clean GaN(10-10) surface, reaction AlCl3(g) → AlCl2* + Cl* (dissociative adsorption; AlCl2 goes to the N atom and Cl to the Ga atom) at two top atoms that face each other across a trough (bare Ga and bare N), surface cell area 1.32 nm² / ωB97M-V//r²SCAN+rVV10 (remark: not checked against measurements) / precursor-state adsorption energy before reaction (negative = bound) -3.54 eV / reaction energy ΔE, separated reactants → product -3.40 eV
an adatom of Pd on free-standing monolayer 1T-ZrS2 / HSE06 / ground-state charge for electron chemical potential at midgap 0.00 e / upper end of the range of stable charges 1 e / most negative thermodynamically stable charge 0.00 e